Task: estimate the HSE06 result for interstitial H near the Al2O3/Al0.25Ga0.75N(0001) interface (4.6 Å into the Al0.25Ga0.75N from interface 1, the Ga face, (0001), of Al0.25Ga0.75N against Al2O3, bonded to 1 N at charge +1, bonded to 1 Al + 2 Ga at charge -1) (remark: one site in one model; shallow levels aren't counted; its depth differs with its charge).
Answer: stable charge state q at EF = EV (Al0.25Ga0.75N) 1 e and most stable defect charge when the Fermi energy is at the bottom of the Al0.25Ga0.75N conduction band -1 e

Task: estimate the HSE06 result for an Al dangling bond (backed by three N) near the interface of Si3N4 on the polar faces of Al0.25Ga0.75N (0.7 Å into the Al0.25Ga0.75N from interface 1, the metal face, (0001), of Al0.25Ga0.75N against Si3N4) (remark: one site in one model; shallow levels aren't counted).
Answer: stable charge state q at EF = EV (Al0.25Ga0.75N) 1 e and most stable defect charge when the Fermi energy is at the bottom of the Al0.25Ga0.75N conduction band 0.00 e